Simulation summary

formula & case & theory & remark & result \\
\hline
hydrogenated amorphous silicon carbide (SiC:H) with 42% H (modelled as Si40C44H60) & one N2 molecule & PBE0-D3(BJ) on r2SCAN+rVV10 geometries & not checked against measurements; the glass is a bond-switching model; in some cells the top is approximate, as no saddle converged & median percolation barrier for permeation through 5 glass cells, each measured from the free gas 1.88 eV; median diffusion barrier over 5 cells (highest point on the lowest-barrier path through the glass, relative to the lowest-energy site) 1.73 eV \\
amorphous SiO₂ network averaging 1/6 OH group per Si atom (model stoichiometry Si₃₆O₇₅H₆) & one Ar atom, at the bottleneck of one cell, in a ring of 10 Si and 10 O atoms, centered 0.64 Å from the nearest atom of the unperturbed glass, shortest contact Ar–H 2.32 Å & r2SCAN+rVV10 & not checked against measurements; the glass is a bond-switching model & activation energy of permeability (peak of the lowest-barrier path across the glass, gas-phase reference) 1.79 eV; activation energy for diffusion, from the most stable site to the top of the easiest path through the glass 2.04 eV; ZPE correction to the permeation barrier 0.02 eV \\
amorphous-phase ZrO₂ & one H2 molecule, at one supercell's bottleneck, ringed by 4 Zr and 4 O atoms and centred 0.8 Å from the nearest atom of the empty host, with a closest H–O contact of 1.92 Å & r2SCAN on r2SCAN+rVV10 geometries & not checked against measurements; a learned potential made the glass; bonds of the glass change; for the intact gas, which may also react with the glass & activation energy of permeability (peak of the lowest-barrier path across the glass, gas-phase reference) 2.15 eV; activation energy for diffusion, from the most stable site to the top of the easiest path through the glass 1.96 eV \\
borophosphosilicate glass with a 3:2:14 molar ratio of boron to phosphorus to silicon (model composition Si₂₈B₆P₄O₇₅) & one HF molecule & r2SCAN on r2SCAN+rVV10 geometries & not checked against measurements; the glass is a bond-switching model; for the intact gas, which may also react with the glass & median percolation barrier for permeation through 5 glass cells, each measured from the free gas -0.01 eV; median diffusion barrier over 5 cells (highest point on the lowest-barrier path through the glass, relative to the lowest-energy site) 0.70 eV \\
amorphous-phase Si₂N₂O & one triplet O2 molecule, at the bottleneck of one simulation cell, centered 1 Å from the nearest atom of the unperturbed glass, shortest guest–host contact O···O 2.14 Å & r2SCAN on r2SCAN+rVV10 geometries & not checked against measurements; a learned potential made the glass; the search can miss sites where the gas takes an electron or reacts; for the intact gas, which may also react with the glass; the gas reacts beyond the saddle; the gas is partly an ion, which semilocal DFT favours; another electronic state may be lower & activation energy of permeability (peak of the lowest-barrier path across the glass, gas-phase reference) 5.62 eV; activation energy for diffusion, from the most stable site to the top of the easiest path through the glass 5.34 eV \\
non-crystalline SiBCN with 8 atom % H (represented by Si₂₈B₂₄N₅₄C₈H₁₀) & one Ne atom & r2SCAN on r2SCAN+rVV10 geometries & not checked against measurements; the glass is a bond-switching model; in some cells the top is approximate, as no saddle converged & median percolation barrier for permeation through 5 glass cells, each measured from the free gas 0.51 eV; median diffusion barrier over 5 cells (highest point on the lowest-barrier path through the glass, relative to the lowest-energy site) 0.57 eV \\
amorphous-phase HfSiO₄ & one H2 molecule, bottleneck geometry for a single cell: centre to nearest atom of the empty glass 2 Å, ring composition 4 Hf, 2 Si and 6 O, shortest guest–glass separation H···O 2.10 Å & r2SCAN on r2SCAN+rVV10 geometries & not checked against measurements; a learned potential made the glass & activation energy of permeability (peak of the lowest-barrier path across the glass, gas-phase reference) 0.53 eV; activation energy for diffusion, from the most stable site to the top of the easiest path through the glass 0.65 eV \\
organosilicate glass (SiCOH) with CH3/Si = 1 (Si₂₂C₂₂O₃₃H₆₆ model) & one HCl molecule, bottleneck of one cell, d(center–nearest atom) = 1.44 Å in the unperturbed host, guest–host d_min = 1.96 Å for H···O & r2SCAN+rVV10 & not checked against measurements; the glass is a bond-switching model; a lower path may be missing; the top is approximate, as no saddle converged & activation energy of permeability (peak of the lowest-barrier path across the glass, gas-phase reference) 0.02 eV; activation energy for diffusion, from the most stable site to the top of the easiest path through the glass 0.51 eV; ZPE correction to the permeation barrier 0.06 eV \\
amorphous-phase HfO₂ & one Kr atom, bottleneck of one cell, d(center–nearest atom) = 1.18 Å in the unperturbed host, guest–host d_min = 2.43 Å for Kr···O & r2SCAN+rVV10 & not checked against measurements; a learned potential made the glass; bonds of the glass change; the gas only turns or shifts at the saddle; the barrier is only a lower bound for its path; a lower path may be missing & activation energy of permeability (peak of the lowest-barrier path across the glass, gas-phase reference) 7.33 eV; activation energy for diffusion, from the most stable site to the top of the easiest path through the glass 5.07 eV; ZPE correction to the permeation barrier 0.03 eV \\
organosilicate glass (SiCOH) with two methyl groups to three Si (modelled as Si27C18O45H54) & one H2 molecule & rev-vdW-DF2 on r2SCAN+rVV10 geometries & not checked against measurements; the glass is a bond-switching model; in some cells the top is approximate, as no saddle converged & median percolation barrier for permeation through 5 glass cells, each measured from the free gas 0.08 eV; median diffusion barrier over 5 cells (highest point on the lowest-barrier path through the glass, relative to the lowest-energy site) 0.20 eV \\
hydrogenated amorphous silicon carbonitride (SiCN:H) with 39% H (modelled as Si36N22C28H54) & one HF molecule, at one cell's bottleneck, centred 1.91 Å from the nearest atom of the undisturbed glass, closest contact H to H 1.88 Å & rev-vdW-DF2 on r2SCAN+rVV10 geometries & not checked against measurements; the glass is a bond-switching model; for the intact gas, which may also react with the glass & activation energy of permeability (peak of the lowest-barrier path across the glass, gas-phase reference) -0.10 eV; activation energy for diffusion, from the most stable site to the top of the easiest path through the glass 0.63 eV \\
amorphous SiOCN with 11% H (modelled as Si40O40N18C10H14) & one HCl molecule, at one cell's bottleneck, centred 1.96 Å from the nearest atom of the undisturbed glass, closest contact H to O 2.07 Å & r2SCAN on r2SCAN+rVV10 geometries & not checked against measurements; the glass is a bond-switching model; for the intact gas, which may also react with the glass & activation energy of permeability (peak of the lowest-barrier path across the glass, gas-phase reference) 0.47 eV; activation energy for diffusion, from the most stable site to the top of the easiest path through the glass 0.84 eV \\
fluorinated silicate glass (SiOF) containing 7 at.% F (Si₃₆F₈O₆₈ cell) & one Xe atom, at the bottleneck of one cell, in a ring of 10 Si and 10 O atoms, centered 1.17 Å from the nearest atom of the unperturbed glass, shortest contact Xe–F 2.80 Å & r2SCAN+rVV10 & not checked against measurements; the glass is a bond-switching model & activation energy of permeability (peak of the lowest-barrier path across the glass, gas-phase reference) 1.82 eV; activation energy for diffusion, from the most stable site to the top of the easiest path through the glass 2.11 eV; ZPE correction to the permeation barrier 0.01 eV \\
amorphous-phase Si₃N₄ & one Kr atom & r2SCAN on r2SCAN+rVV10 geometries & not checked against measurements; a learned potential made the glass; in some cells a lower path may be missing & median percolation barrier for permeation through 5 glass cells, each measured from the free gas 9.36 eV; median diffusion barrier over 5 cells (highest point on the lowest-barrier path through the glass, relative to the lowest-energy site) 7.03 eV \\
organosilicate glass (SiCOH) with CH2 as a quarter of its bridges (modelled as Si32C16O48H32) & one CO2 molecule & r2SCAN+rVV10 & not checked against measurements; the glass is a bond-switching model; in some cells a lower path may be missing & median percolation barrier for permeation through 5 glass cells, each measured from the free gas 0.34 eV; activation energy for permeation with ZPE correction (peak of the most favourable route through the glass, measured from the free gas, median across 5 cells) 0.37 eV; median diffusion barrier over 5 cells (highest point on the lowest-barrier path through the glass, relative to the lowest-energy site) 0.78 eV; zero-point-corrected migration barrier (maximum along the most favorable pathway through the glass, referenced to the deepest site, median of 5 simulation cells) 0.79 eV \\
amorphous-phase SiO₂ & one Xe atom, at one supercell's bottleneck, ringed by 7 Si and 7 O atoms and centred 2.07 Å from the nearest atom of the empty host, with a closest Xe–O contact of 2.79 Å & r2SCAN+rVV10 & not checked against measurements; a learned potential made the glass & activation energy of permeability (peak of the lowest-barrier path across the glass, gas-phase reference) 2.71 eV; activation energy for diffusion, from the most stable site to the top of the easiest path through the glass 2.88 eV; ZPE correction to the permeation barrier 0.02 eV \\
amorphous hydrogenated carbon (a-C:H) containing 36 at.% hydrogen (C₉₆H₅₄ model) & one N2 molecule, bottleneck of one supercell, 17-atom C ring, centered 1.58 Å from the nearest atom of the pristine host, shortest guest–host distance 2.01 Å for N···H & r2SCAN on r2SCAN+rVV10 geometries & not checked against measurements; the glass is a bond-switching model; for the intact gas, which may also react with the glass & activation energy of permeability (peak of the lowest-barrier path across the glass, gas-phase reference) 2.30 eV; activation energy for diffusion, from the most stable site to the top of the easiest path through the glass 2.14 eV \\
phosphosilicate glass (PSG) with P:Si = 1:8 (Si₃₂P₄O₇₄ model) & one Cl2 molecule, at one supercell's bottleneck, ringed by 9 Si and 9 O atoms and centred 1.74 Å from the nearest atom of the empty host, with a closest Cl–O contact of 2.64 Å & rev-vdW-DF2 on r2SCAN+rVV10 geometries & not checked against measurements; the glass is a bond-switching model & activation energy of permeability (peak of the lowest-barrier path across the glass, gas-phase reference) 1.40 eV; activation energy for diffusion, from the most stable site to the top of the easiest path through the glass 1.72 eV \\
amorphous-phase Si₄O₅N₂ & one HCl molecule & rev-vdW-DF2 on r2SCAN+rVV10 geometries & not checked against measurements; a learned potential made the glass; for the intact gas, which may also react with the glass; in some cells a lower path may be missing, or the top is approximate, as no saddle converged & median percolation barrier for permeation through 5 glass cells, each measured from the free gas 2.69 eV; median diffusion barrier over 5 cells (highest point on the lowest-barrier path through the glass, relative to the lowest-energy site) 2.80 eV \\
low-k organosilicate glass (SiCOH) with a 1:3 CH3:Si ratio (Si₃₀C₁₀O₅₅H₃₀ supercell) & one Xe atom & rev-vdW-DF2 on r2SCAN+rVV10 geometries & not checked against measurements; the glass is a bond-switching model; in some cells the top is approximate, as no saddle converged & median percolation barrier for permeation through 5 glass cells, each measured from the free gas 0.89 eV; median diffusion barrier over 5 cells (highest point on the lowest-barrier path through the glass, relative to the lowest-energy site) 1.30 eV \\
sp²-bonded a-BN & one Kr atom, in one cell's bottleneck window, ringed by 7 boron and 7 nitrogen atoms, centered 0.92 Å from the nearest atom of the unperturbed matrix, closest approach 1.93 Å between krypton and boron & PBE0-D3(BJ) on r2SCAN+rVV10 geometries & not checked against measurements; the glass is a bond-switching model; bonds of the glass change & activation energy of permeability (peak of the lowest-barrier path across the glass, gas-phase reference) 6.27 eV; activation energy for diffusion, from the most stable site to the top of the easiest path through the glass 6.48 eV \\
amorphous Si-O-C network in which 9% of the atoms are C and none are H (model stoichiometry Si₄₂C₁₀O₆₄) & one CO2 molecule, bottleneck of one cell, d(center–nearest atom) = 2.83 Å in the unperturbed host, guest–host d_min = 2.84 Å for C···O & r2SCAN on r2SCAN+rVV10 geometries & not checked against measurements; the glass is a bond-switching model; for the intact gas, which may also react with the glass; one of the path's saddles is unconfirmed, so the barrier may be too low & activation energy of permeability (peak of the lowest-barrier path across the glass, gas-phase reference) -0.04 eV; activation energy for diffusion, from the most stable site to the top of the easiest path through the glass 0.10 eV \\
amorphous-phase HfAl₂O₅ & one He atom, bottleneck geometry for a single cell: centre to nearest atom of the empty glass 1.63 Å, ring composition 2 Al, 3 Hf and 5 O, shortest guest–glass separation He···O 1.99 Å & r2SCAN on r2SCAN+rVV10 geometries & not checked against measurements; a learned potential made the glass & activation energy of permeability (peak of the lowest-barrier path across the glass, gas-phase reference) 1.67 eV; activation energy for diffusion, from the most stable site to the top of the easiest path through the glass 1.32 eV \\
hydrogenated amorphous silicon nitride (a-SiN:H, 20 at.% H, Si₄₄N₆₂H₂₆ supercell) & one HF molecule, at one supercell's bottleneck, ringed by 9 Si and 9 N atoms and centred 1.58 Å from the nearest atom of the empty host, with a closest H–N contact of 1.40 Å & r2SCAN+rVV10 & not checked against measurements; the glass is a bond-switching model; for the intact gas, which may also react with the glass & activation energy of permeability (peak of the lowest-barrier path across the glass, gas-phase reference) -0.10 eV; activation energy for diffusion, from the most stable site to the top of the easiest path through the glass 0.60 eV; ZPE correction to the permeation barrier 0.04 eV \\